Formula, Case, Theory, Remark, Al 2p3/2 BE shift from the substrate signal [eV], Initial-state Al 2p3/2 chemical shift referenced to the substrate signal [eV], ΔBE_final(Al 2p3/2) vs. substrate peak [eV]
amorphous Al2O3 surface at a coverage of 7.2 F atoms per nm², "surface Al atom (bonded to F, H and 4 O; 1.8 Å below the adsorbate-free surface's top heavy atom) beside intact adsorbed SiHMe3, θ = 0.90 nm⁻²", r2SCAN ΔSCF on r2SCAN+rVV10 geometries, "its lab check passed, but had no case like this; one small patch, and a learned potential made the glass; the surface is metastable, as it has a lower form", 0.49, 0.55, -0.06